First-principles data

Q: What does MACE-MPA-0 (machine-learned potential) give for B2 TiCu (remark: without LO-TO splitting)?
A: The maximum zone-center phonon frequency (no LO-TO splitting) is 180 cm-1.